First-principles data

Within PET-OMat-S (machine-learned potential), the (010) Ni2Si2TaTi surface (space group Amm2, no. 38) (film thickness 3.9 Å) is found to have an E_surf of 2.0 J m⁻².

The point defect Sn_{As} in AsS3Sc (space group Pnma, no. 62) (1/8 substitution) was studied in r2SCAN+rVV10, where its total magnetization of the cell equals 1 Bohr magnetons and its largest atomic spin magnetic moment equals 0.194 Bohr magnetons.